{"formula": "Zn- and W-codoped o-Hf0.5Zr0.5O2 (Pca2₁), Zn at 6.25% and W at 6.25% of the cation sublattice", "case": "zero stress, one Hf14Zr14Zn2W2O64 SQS supercell, coherent switching path through the t-phase", "xc": "DFT-LDA", "remark": "not checked against measurements", "switching barrier [meV per formula unit]": 39.2, "energy of the reversed state relative to the start, with the dopants left in place [meV per formula unit]": -3.8, "spontaneous polarization (half the charge switched along c) [μC/cm²]": 55.6}
{"formula": "Fe", "sg": "Im-3m, #229", "case": "(100) cleavage with Sn replacing Fe atoms at the fracture plane, Sn coverage 3.22 atoms nm⁻² or 1 per 4 primitive 1×1 cells, no net cell charge, cleavage through a 1.39 Å interlayer gap", "xc": "RPBE on rescaled PBEsol geometries", "remark": "the same calculation in PBEsol missed its lab check", "change in the relaxed work of separation per Sn atom (its segregation energy from the crystal to the new surface, negative if it embrittles) [eV]": -2.19, "relative change in the relaxed work of separation (from the pure crystal's) [%]": -24.4}
{"formula": "one Ca atom on free-standing monolayer 1T-HfS2 with one S vacancy in the upper face", "xc": "r2SCAN+rVV10", "remark": "not checked against measurements; assumes that the spin changes freely", "barrier to pass through the sheet from where it lands (from above) [eV]": 3.15, "barrier to pass through the sheet from where it lands (from below) [eV]": 2.81}
{"formula": "dissociative ionization of gas-phase Pt(OH)(acac) via e⁻ + Pt(OH)(acac) → Pt(OH) + acac⁺ (rearranged isomer) + 2 e⁻", "case": "acac: acetylacetonato", "xc": "PBE0-D3(BJ)//ωB97X-D3(BJ)", "remark": "not checked against measurements", "thermochemical threshold energy at 0 K [eV]": 11.83}
{"formula": "monoclinic O2Zr", "case": "As on the O site, threefold-coordinated O site, charge state +5, As relaxed off-site into an interstitial–vacancy-like configuration, free-carrier scattering neglected, defect concentration 1×10²⁰ cm⁻³, directionally averaged", "xc": "r2SCAN + T-matrix and Boltzmann transport", "remark": "this method missed its lab check on dopants that give free carriers; the defect's scattering is probably a little low; the host's anharmonic force constants fit less well than usual", "lattice thermal conductivity at 300 K (free paths limited by boundaries to 20 nm) [W/(m K)]": 3.89, "lattice thermal conductivity at 300 K (free paths limited by boundaries to 100 nm) [W/(m K)]": 5.12, "lattice thermal conductivity at 300 K (free paths limited by boundaries to 1000 nm) [W/(m K)]": 6.45}
{"formula": "GaN(10-10) with NH2 and H coadsorbed one per site on all first-layer Ga and N atoms respectively", "case": "band of the antisymmetric C-H stretch of CH3 bonded to Si (6 modes per cell) at the reacting site after the step N-H* + SiMe3(NMe2) → N-SiMe3* + HNMe2, supercell cross-section 1.0 nm²", "xc": "DFT (PBEsol)", "remark": "another conformer than in r2SCAN+rVV10; the product may have lower forms", "harmonic wavenumber (intensity-weighted mean) [cm-1]": 3021}
{"formula": "Si", "sg": "Fd-3m, #227", "case": "ordered alloy with Se substituting for 1 of 16 Si atoms, Si15Se (R3m), uncharged cell, pure shear stress on (111) along [11-2], other stresses zero", "xc": "DFT (r2SCAN)", "remark": "the structure may change to another form before the highest stress; the cell distorts with no load, and only one orientation of that was followed; a metastable form, as the cell has a lower one with no load", "strain normal to the plane (at 12.2% shear strain) [%]": -0.3, "strain normal to the plane (at 15.8% shear strain) [%]": -0.2, "strain normal to the plane (at 19.2% shear strain) [%]": -0.2, "strain normal to the plane (at 22.8% shear strain) [%]": -0.2, "strain normal to the plane (at 26.2% shear strain) [%]": -0.4, "strain normal to the plane (at 29.8% shear strain) [%]": -0.6}
{"formula": "amorphous SiO2 terminated with free OH groups at 1.4 per nm²", "case": "etch step (*O)3Si(OH) + H2O(g) → (*O)2Si(OH)2 + *OH (H2O breaking the Si-O back bond), scission of the 1.66 Å bond at the Si with starting Si-O bonds of 1.62, 1.63, 1.65 and 1.66 Å, in-plane cell area 1.45 nm²", "xc": "RPBE//r2SCAN+rVV10", "remark": "r2SCAN+rVV10 missed its lab check on barriers; one patch of a glass that a learned potential made; one site of one small amorphous model; the surface is metastable, as it has a lower form", "activation barrier (from the adsorbed state) [eV]": 0.56, "transition-state energy (relative to the separated reactants) [eV]": 0.48, "reverse barrier [eV]": 1.45}
{"formula": "the reaction CH3CH2I* → CH2CH2I* + H* on Ru(0001) precovered with 5.9 Cl per nm²", "case": "1.02 nm² cell", "xc": "optB88-vdW//rev-vdW-DF2", "remark": "not checked against measurements", "reaction energy (each species adsorbed separately) [eV]": 0.62}
{"formula": "diamond(111), with one H on each top C atom", "case": "band of the bend of CH bonded to three C (mixed with the motion of the slab's own bonds; 10 modes per cell) at the reacting site before the step C-H* + Hf(NMe2)4 → C-Hf(NMe2)3* + HNMe2, 0.9 nm² cell", "xc": "DFT (PBEsol)", "harmonic wavenumber (intensity-weighted mean) [cm-1]": 1197}
{"formula": "2H-AlN", "case": "Ag on the Al site, charge +1, spin 3/2, about C3v symmetry, nucleus: N with 3 Al at 1.89 Å and 1 Ag at 2.13 Å, 2.13 Å from the atom with the most spin", "xc": "r2SCAN on HSE06 geometries", "quadrupole coupling eQVzz/h of ¹⁴N [MHz]": 3.58, "net spin on the atom (in its Voronoi cell) [electrons]": 0.437}
{"formula": "a 2-atom Re cluster on bare C54-TiSi2(001)", "xc": "r2SCAN+rVV10", "remark": "the thin slab distorts; the surface is metastable, as it has a lower form; this method missed its lab check; reactions weren't searched for, so a lower one may exist", "energy of a form that breaks surface bonds, relative to the lowest intact form [eV]": -3.47}